Compound  Symmetry  Method  Remark  E_f [eV atom⁻¹]
cubic MgTiIrGa  F-43m  DFT-r2SCAN  -  -0.66
cubic Bi2Ir  Fm-3m  PET-OMAD-S (machine-learned potential)  -  0.02
tetragonal CrRh2Sn  I4/mmm  DFT-HSE06  -  -0.60
rhombohedral Na2TlBiBr6  R3  DFT-PBEsol  -  -1.20
tetragonal TaVW4Mo2  P-4m2  r²SCAN+D3(BJ)  -  -0.10
tetragonal ScAu3Al2  P4/mmm  OFR2  -  -0.51
tetragonal CaPtZn2  P4/mmm  DFT-PBEsol  -  -0.32
tetragonal RbMg4P2As  P4/mmm  PET-OMat-S+D3(BJ) (machine-learned potential)  -  -0.63
orthorhombic CaY2O4  Cmcm  MACE-MPA-0 (machine-learned potential)  -  -3.46
tetragonal ReAlSn  P4/nmm  PET-OMAD-S (machine-learned potential)  -  0.01
orthorhombic InGa2AlSb4  Amm2  DFT-r2SCAN  -  -0.23
tetragonal LuAg2  I4/mmm  MS2  doubtful: it includes the strain energy of another functional's geometry  -0.32
orthorhombic Co3Sn2Ge2  Immm  DFT (LDA)  doubtful: it includes the strain energy of another functional's geometry  -0.06
monoclinic NaCd2ScSe3S  Cm  MACE-MPA-0+D3(BJ) (machine-learned potential)  -  -0.99
tetragonal Ga6As5Sb  P-4m2  DFT (LDA)  -  -0.28
tetragonal In2S2Se  I41md  r²SCAN+D4  doubtful: it includes the strain energy of another functional's geometry  -0.73
AlZrCN  R3m  r²SCAN+rVV10  -  -0.97
YCu2Ga3  P6/mmm  optB88-vdW  doubtful: it includes the strain energy of another functional's geometry  -0.34
NbWSe3Te  P3m1  optB88-vdW  -  -0.54
monoclinic LiAlTe2O8  C2/m  DFT-PBEsol  -  -1.41
orthorhombic Rh2Ni  Immm  DFT-PBEsol  -  0.03
CuIn3As2Se2  P-4m2  DFT-HSE06  -  -0.47
hexagonal Mg3IrNi2In3  P-62m  DFT-HSE06  -  -0.23
triclinic Al3GaS6  P1  DFT-PBEsol  -  -0.97
monoclinic Ti10CdIn  C2/m  DFT-r2SCAN  -  -0.05
La2InGa  Fm-3m  DFT-r2SCAN  -  -0.61
hexagonal Ti5Zr  P-62m  DFT-r2SCAN  -  0.03
monoclinic Li2CdSiS3Te  Cm  DFT-PBEsol  -  -0.85
tetragonal NaGaSnO4  I-4  DFT-HSE06  -  -1.74
tetragonal EuMnCoP2  I-4m2  DFT-PBEsol  -  -1.03
AgGa2Ge  P4/mmm  DFT-PBEsol  -  0.10
triclinic RbLi2BiBr5Cl  P1  DFT-r2SCAN  -  -1.59